Simulation summary

compound	space group	system	theory	computed band gap [eV]
TaReSe4	P-6m2	at 1.5 GPa	rSCAN	0.00
CuAgAl2Se4	I-4	+2% biaxial strain in the (001) plane, other dimensions held	PBE0	2.69